Task: estimate the PBEsol result for the (010) surface plane of V$_{5}$Ni in No. 65 (12.0 Å film).
Answer: surface formation energy 3.2 J/m²

Task: estimate the HISS result for the (100) surface plane of InTaO$_{4}$ in No. 65 (16.9 Å film) (remark: doubtful: it includes the strain energy of another functional's geometry).
Answer: surface formation energy 2.5 J/m²

Task: estimate the r2SCAN result for the (110) surface plane of ZrNbO$_{4}$ in No. 109 (4.8 Å film).
Answer: surface formation energy 1.2 J/m²

Q: What does HSE06 give for the (11-20) surface of CaZrP2 in R3m (5.7 Å film) (remark: doubtful: it includes the strain energy of another functional's geometry)?
A: The surface formation energy is 1.3 J/m².

Task: estimate the LDA result for the (001) surface plane of Fe$_{2}$Al in No. 141 (16.7 Å film) (remark: doubtful: it includes the strain energy of another functional's geometry).
Answer: surface formation energy 2.1 J/m²

Q: What does HSE06 give for the (001) surface plane of Pb$_{3}$Sn$_{2}$Se$_{5}$ in No. 71 (10.7 Å film)?
A: The surface formation energy is 0.4 J/m².

Q: What does r2SCAN give for the (110) surface of WSb2S in C2/m (9.4 Å film)?
A: The surface formation energy is 0.9 J/m².

Q: What does PET-OMAD-S (machine-learned potential) give for the (11-20) surface of Ca5Mg in P-6m2 (3.8 Å film)?
A: The surface formation energy is 0.5 J/m².